When Be on Ga's site next to Zn on Ga's site in wurtzite GaN (P63mc) (net spin 1 μB at charge +1 and 0 μB at charge 0) is calculated with DFT-r2SCAN (remark: one charge is never the lowest (negative U); such barriers missed their lab check, and real ones can be far lower), the classical capture barrier from the configuration-coordinate curves (electron capture at charge +1) is 0.51 eV.

We ran rev-vdW-DF2 on the reaction O$_2$* → 2 O* on Ir(211) precovered with 1.6 hfac per nm² (1.82 nm² cell, hfac: hexafluoroacetylacetonate) (remark: this method missed its lab check on clean surfaces' barriers) and found that its activation barrier from the adsorbed reactant is 0.01 eV and its reverse activation barrier from the separately adsorbed products is 2.02 eV.